[r2SCAN] hydroxylated monoclinic HfO2(001), with 7.6 bridging OH per nm², then modified (OH replaced by Br: 3.8 per nm²), recoil ejection of Br from the surface, 1.06 nm² slab at 0 K, Br launched along the outward normal from 0.87 Å below the top atom, 2 bonds to substrate Hf: ⟨d(Br-Hf)⟩ to the surface before the kick = 2.73 Å, Bader charge on the kicked Br atom before the kick = -0.65 e, mean partial charge from Bader analysis on the hafnium attached to it before momentum transfer = 2.54 e